First-principles data

Formula & Space group & Case & Method & Remark & Result \\
\hline
a-In–Ga–Zn–O with cation ratio In:Ga:Zn = 3:2:1 & - & Ga atom (bonded to 4 O; 2.77 Å from the defect) at interstitial H (charge -1; as a hydroxyl; nearest metals In at 2.6 Å, Zn at 2.6 Å, In at 2.7 Å, Ga at 2.8 Å and Ga at 3.0 Å) & r2SCAN & such values missed their lab check; a learned potential made the glass; it may ionize in a larger cell; metals trap two of the electrons, and in HSE06 such forms are almost never as stable as charge +1 & quadrupole coupling C_Q of ⁷¹Ga -17.4 MHz; field-gradient asymmetry η 0.47 \\
Ce-doped ZnO (P63mc, 2.78% of Zn sites substituted, 1.2×10²¹ cm⁻³) & - & periodic neutral dopants, r2SCAN lattice of the undoped material, dopant site symmetry m, SOC not included & LAK on r²SCAN geometries & not checked against measurements; another form is close in energy, and other methods may prefer it & Fermi level above the conduction band edge (undoped host with as many electrons in rigid bands) 1.181 eV; density of states at the Fermi level (undoped host with as many electrons in rigid bands) 2e+21 per eV per cm³ \\
amorphous HfO2 with 6.7 F per nm² & - & C atom (bonded to 3 H and C; 0.5 Å above the adsorbate-free surface's top heavy atom) of intact adsorbed AlEt3, coverage 0.84 per nm² & PBEsol ΔSCF on r²SCAN+rVV10 geometries & its lab check passed, but had no case like this; one small patch, and a learned potential made the glass; the surface is metastable, as it has a lower form & core-level C 1s binding energy (from the vacuum level of the adsorbate-free surface, calibrated to one measured line) 289.42 eV \\
amorphous Ga-Zn oxide (Ga:Zn = 1:1) & - & Ga atom (bonded to 4 O; 3.84 Å from the defect) at interstitial H (charge -1; as H on metal; nearest metals Zn at 1.6 Å, Zn at 2.2 Å, Zn at 2.4 Å, Zn at 2.8 Å and Ga at 2.8 Å) & r2SCAN & not checked against measurements; a learned potential made the glass; usually not the lowest form at this charge; includes a lasting rearrangement of the glass; without the cell's charged background, about 0.2 eV higher per unit of positive charge; with the core hole its sign may differ & initial-state Ga 1s binding-energy shift (relative to its element's mean in the defect-free film) 0.17 eV; initial-state Ga 1s binding-energy shift (relative to the same atom without the defect) -0.27 eV \\
a-In₂O₃ & - & O atom (bonded to 4 In; 3.34 Å from the defect) at interstitial H (charge -1; as a hydroxyl; nearest metals In at 2.4 Å, In at 2.5 Å, In at 2.7 Å, In at 2.9 Å and In at 2.9 Å) & HSE06 on r²SCAN geometries & such values missed their lab check; a learned potential made the glass; it may ionize in a larger cell; metals trap two of the electrons, and in HSE06 such forms are almost never as stable as charge +1; includes a lasting rearrangement of the glass & quadrupole coupling C_Q of ¹⁷O 1.91 MHz \\
clean Pt(111) & - & Cl atom (in BCl2; bonded to B, and to Pt of the surface) of the adsorbed product of the step BCl3 → BCl2* + Cl*, coverage 0.94 × 10¹⁴ cm⁻² & PBEsol ΔSCF on r²SCAN+rVV10 geometries & not checked against measurements; the program warned about the relaxation's electronic state; the product may have lower forms & core-level Cl 2p3/2 binding-energy shift (relative to Cl bonded to B in gaseous BCl3, after adding the adsorbate-free surface's work function) -2.47 eV \\
monoclinic zirconium oxide & P2₁/c & carbon–scandium defect pair (C_O–Sc_Zr), charge +1, spin 1, on the O site with 3 Zr at a mean 2.09 Å, about C1 symmetry, nucleus: Zr with 6 O at 2.10 to 2.23 Å and 1 C at 2.37 Å, 2.37 Å from the atom with the most spin & r²SCAN on HSE06 geometries & the isotropic part lacks core polarization; in a test radical the isotropic part was over 25% off the all-electron value & axial ⁹¹Zr hyperfine coupling b (A∥ = a + 2b) -5.75 MHz \\
α-aluminium oxide & - & scandium substituting for aluminum, charge state -1, 1 unpaired electron & r2SCAN & - & on-site force constant of Sc (softest direction) 13.6 eV/Å²; on-site force constant of Sc (intermediate direction) 24.0 eV/Å²; on-site force constant of Sc (stiffest direction) 24.0 eV/Å² \\
reaction Si(SiH₃)(OH)₂-SiH₃ + F⁻ (Si-Si cleavage, aqueous, Si cluster model) & - & explicit solvation by 4 further H2O, 1 mol dm⁻³ etchant, by an associative mechanism & LC-ωPBE-D3(BJ)/SMD//B3LYP-D4 & this method missed its lab check & Gibbs energy of the reactant complex relative to the separated reactants (25 °C) 11.6 kJ/mol; Gibbs energy of the first transition state relative to the separated reactants (Si-F forms, 25 °C) 46.1 kJ/mol; Gibbs energy of the first intermediate relative to the separated reactants (adduct, 25 °C) 29.9 kJ/mol; Gibbs energy of the second transition state relative to the separated reactants (Si-Si breaks, 25 °C) 58.8 kJ/mol; Gibbs energy of the second intermediate relative to the separated reactants (with the bond broken and a new group on the center, 25 °C) 42.5 kJ/mol; Gibbs energy of the product complex relative to the separated reactants (25 °C) -70.8 kJ/mol \\
HfO₂ film on the Ge(001) substrate & - & added P atom (bonded to 1 O at 1.69 Å and 2 Ge at 2.40 to 2.44 Å; 0.3 Å into the Ge from the interface) at a Ge dangling bond (backed by two Ge and one O) with P in place of the Ge (charge 0; 0.3 Å into the Ge from the interface) in a stack & HSE06 & one small model of the interface; includes a wider rearrangement of the stack & intrinsic-atomic-orbital (IAO) charge of P (ground state) 0.45 e \\
triclinic ordered GeSe₀.₇₅S₀.₂₅ & P-1 & molybdenum interstitial, alloy with an ordered atomic arrangement & DD-RSH-CAM & - & distance from the Mo atom to its nearest neighbour, S (charge +3) 2.42 Å; distance from the Mo atom to its nearest neighbour, S (charge +2) 2.42 Å; distance from the Mo atom to its nearest neighbour, Ge (charge 0) 2.38 Å; distance from the Mo atom to its nearest neighbour, S (charge -1) 2.38 Å; distance from the Mo atom to its nearest neighbour, Ge (charge -2) 2.47 Å \\
antiferroelectric lead zirconium oxide & - & tantalum substituting for lead, 4h site, CN = 8 (O), d_avg = 2.73 Å & HSE06 & this charge state isn't settled & distance from the Ta atom to its nearest neighbour, O (charge -2) 2.06 Å; displacement of the Ta atom from the lattice site (charge -2) 1.29 Å \\
antipolar orthorhombic Pbca Hf₀.₅Zr₀.₅O₂ & - & on a (011) polar-phase template at +2% epitaxial strain, in its own energetically favored orientation, one Hf₁₆Zr₁₆O₆₄ quasirandom configuration & PBEsol & not checked against measurements & energy relative to the polar Pca21 film -3.6 meV per formula unit \\
normal Si–O bond near the SiO₂/SiC interface on the polar faces of the 4H polytype & - & 1.7 Å into the amorphous SiO2 from interface 1, the Si face, (0001), of 4H-SiC against SiO2, total charge 0, reaction: among the atoms of Si-O + HF, a step that breaks F-H and forms Si-F and O-H & HISS & one path at one site in one model; not checked against measurements & energy of the initial state relative to the neutral site alone and HF in the gas 0.52 eV; energy of the final state relative to the neutral site alone and HF in the gas 1.53 eV \\
the gas-phase protolysis Si(CH3)3(N(CH3)2) + CH3SH → Si(CH3)2(N(CH3)2)(SCH3) + CH4 & - & - & r²SCAN-D4//ωB97X-D3(BJ) & - & reaction enthalpy at 298 K -76.0 kJ/mol \\
C2H6 adsorbed on Rh(100) & - & - & optB88-vdW//rev-vdW-DF2 & the same calculation in rev-vdW-DF2 missed its lab check & adsorption energy (negative if bound) -0.36 eV; formation energy (against CH4(g) and H2(g)) 0.35 eV \\